Computed values

According to HSE06, CaInO$_{2}$Cl [C2/m] (remark: without LO-TO splitting) has a highest optical phonon frequency at Γ of 592 cm-1.